1. rhombohedral HgHfF6 (R-3, no. 148), gap: own, wavelength: 589, thickness: 500: DFT-r2SCAN 589 nm birefringence 0.024, constringence 40.5
2. orthorhombic LiGe2N3 (Cmc2_1, no. 36): an independent-particle absorption spectrum (r2SCAN+rVV10, shifted to HSE06's gap) 589 nm birefringence 0.030, n(589 nm) 2.17, calculated absorption onset relative to the band gap 0.04 eV
3. rhombohedral Ag3TeS3I (R3m, no. 160): an independent-particle absorption spectrum (r2SCAN+rVV10, shifted to HSE06's gap) 589 nm birefringence 0.144, n(589 nm) 3.09, calculated absorption onset relative to the band gap 0.23 eV
4. monoclinic Sr8Al12O21Te2 (Cm, no. 8): an independent-particle absorption spectrum (r2SCAN, shifted to HSE06's gap) 589 nm birefringence 0.166, n(589 nm) 1.98, calculated absorption onset relative to the band gap 0.18 eV
5. monoclinic AgNbMoO6 (Cm, no. 8): an independent-particle absorption spectrum (r2SCAN, shifted to HSE06's gap) 589 nm birefringence 0.417, n(589 nm) 2.48, calculated absorption onset relative to the band gap 0.16 eV
6. monoclinic SrSbS2F (P2_1/m, no. 11): an independent-particle absorption spectrum (r2SCAN+rVV10, shifted to HSE06's gap) 589 nm birefringence 1.275, n(589 nm) 3.19, calculated absorption onset relative to the band gap 0.00 eV
7. monoclinic Rb6(TeO3)TeF2 (Cm, no. 8): an independent-particle absorption spectrum (r2SCAN, shifted to HSE06's gap) 589 nm birefringence 0.058, n(589 nm) 1.85, calculated absorption onset relative to the band gap 0.23 eV
8. tetragonal Ca11Si4O18S (I4/mmm, no. 139): an independent-particle absorption spectrum (r2SCAN, shifted to HSE06's gap) 589 nm birefringence 0.015, n(589 nm) 1.77, calculated absorption onset relative to the band gap 0.11 eV; vs experiment: Ca11Si4O18S (jasmundite, I-4m2): refractive index = 1.75 (at 589 nm)
9. monoclinic Ba3CaMoO7 (P2/m, no. 10): an independent-particle absorption spectrum (r2SCAN, shifted to HSE06's gap) 589 nm birefringence 0.026, n(589 nm) 2.18, calculated absorption onset relative to the band gap 0.37 eV
10. orthorhombic Ge2S3 (Cmcm, no. 63): an independent-particle absorption spectrum (r2SCAN+rVV10, shifted to HSE06's gap) 589 nm birefringence 0.130, n(589 nm) 2.58, calculated absorption onset relative to the band gap 0.21 eV; vs experiment: Ge2S3 (amorphous): refractive index = 2.3 (glass)
11. Sr5Hg7Ti12O36 (P-1): an independent-particle absorption spectrum (r2SCAN, shifted to HSE06's gap) 589 nm birefringence 0.054, n(589 nm) 2.56, calculated absorption onset relative to the band gap 0.08 eV
12. tetragonal Nb2O5 (I4_1/amd, no. 141): an independent-particle absorption spectrum (r2SCAN, shifted to HSE06's gap) 589 nm birefringence 0.220, n(589 nm) 2.37, calculated absorption onset relative to the band gap 0.85 eV; vs experiment: Nb2O5 (B, C2/c): refractive index = 2.64 (at 632.8 nm)
13. orthorhombic Zn2SbBF4 (P2_12_12_1, no. 19): an independent-particle absorption spectrum (r2SCAN+rVV10, shifted to HSE06's gap) 589 nm birefringence 0.238, n(589 nm) 2.16, calculated absorption onset relative to the band gap 0.22 eV
14. Ca2ZnMoN4 (I-4): an independent-particle absorption spectrum (r2SCAN, shifted to HSE06's gap) 589 nm birefringence 0.020, n(589 nm) 2.53, calculated absorption onset relative to the band gap 0.33 eV
15. SnSO4 (Pnma): an independent-particle absorption spectrum (r2SCAN+rVV10, shifted to HSE06's gap) 589 nm birefringence 0.038, n(589 nm) 1.89, calculated absorption onset relative to the band gap 0.24 eV
16. orthorhombic In2ZrOF4 (Pnma, no. 62): an independent-particle absorption spectrum (r2SCAN+rVV10, shifted to HSE06's gap) 589 nm birefringence 0.417, n(589 nm) 2.18, calculated absorption onset relative to the band gap 0.01 eV
17. beta-GaSe (P63/mmc): an independent-particle absorption spectrum (r2SCAN+rVV10, shifted to HSE06's gap) 589 nm birefringence 0.021, n(589 nm) 2.91, calculated absorption onset relative to the band gap 0.27 eV; vs experiment: GaSe (phase not stated): size of the birefringence = 0.376 (at 10600 nm), refractive index = 3 (at 514 nm)
18. monoclinic InGa2Se3 (C2/m, no. 12): an independent-particle absorption spectrum (r2SCAN+rVV10, shifted to HSE06's gap) 589 nm birefringence 0.060, n(589 nm) 2.94, calculated absorption onset relative to the band gap 0.17 eV
19. YSeF (P63/mmc): an independent-particle absorption spectrum (r2SCAN, shifted to HSE06's gap) 589 nm birefringence 0.129, n(589 nm) 2.34, calculated absorption onset relative to the band gap 0.88 eV
20. tetragonal CaTiN2 (P4/nmm, no. 129): an independent-particle absorption spectrum (r2SCAN+rVV10, shifted to HSE06's gap) 589 nm birefringence 0.226, n(589 nm) 2.98, calculated absorption onset relative to the band gap 0.00 eV
21. hexagonal KZnAs (P6_3/mmc, no. 194): an independent-particle absorption spectrum (r2SCAN+rVV10, shifted to HSE06's gap) 589 nm birefringence 0.978, n(589 nm) 3.06, calculated absorption onset relative to the band gap 0.02 eV
22. hexagonal K2SrP6 (P6/mmm, no. 191): an independent-particle absorption spectrum (r2SCAN+rVV10, shifted to HSE06's gap) 589 nm birefringence 0.994, n(589 nm) 2.95, calculated absorption onset relative to the band gap 1.16 eV
23. SrTiCl6 (P-1): an independent-particle absorption spectrum (r2SCAN+rVV10, shifted to HSE06's gap) 589 nm birefringence 0.067, n(589 nm) 2.00, calculated absorption onset relative to the band gap 0.02 eV
24. Na3CdTcO6 (C2): an independent-particle absorption spectrum (r2SCAN, shifted to HSE06's gap) 589 nm birefringence 0.531, n(589 nm) 2.69, calculated absorption onset relative to the band gap 0.01 eV
25. monoclinic AcTeBr (P2_1/c, no. 14): an independent-particle absorption spectrum (r2SCAN, shifted to HSE06's gap) 589 nm birefringence 0.240, n(589 nm) 2.42, calculated absorption onset relative to the band gap 0.05 eV
26. CsScSe2 (R-3m), gap: own, wavelength: 589, thickness: 500: r2SCAN+rVV10 589 nm birefringence 0.307
27. tetragonal Hg6(PF6)Te4F3 (I4/m, no. 87): an independent-particle absorption spectrum (r2SCAN, shifted to HSE06's gap) 589 nm birefringence 0.077, n(589 nm) 2.43, calculated absorption onset relative to the band gap 0.20 eV
28. orthorhombic KCdF3 (Pnma): an independent-particle absorption spectrum (r2SCAN, shifted to HSE06's gap) 589 nm birefringence 0.001, n(589 nm) 1.49, calculated absorption onset relative to the band gap 1.46 eV; vs experiment: refractive index = 1.46 (at 589 nm)
29. Rb3TaSe4 (Pnma): an independent-particle absorption spectrum (r2SCAN+rVV10, shifted to HSE06's gap) 589 nm birefringence 0.027, n(589 nm) 2.24, calculated absorption onset relative to the band gap 0.19 eV
30. WSi2P4 (R3m): an independent-particle absorption spectrum (r2SCAN+rVV10, shifted to HSE06's gap) 589 nm birefringence 0.134, n(589 nm) 3.71, calculated absorption onset relative to the band gap 0.00 eV
31. tetragonal Na4ZnPCl3 (P4/nmm, no. 129): an independent-particle absorption spectrum (r2SCAN+rVV10, shifted to HSE06's gap) 589 nm birefringence 0.124, n(589 nm) 2.13, calculated absorption onset relative to the band gap 0.33 eV
32. double perovskite Ba2ZnMoO6: an independent-particle absorption spectrum (r2SCAN, shifted to HSE06's gap) 589 nm birefringence 0.000, n(589 nm) 2.34, calculated absorption onset relative to the band gap 0.24 eV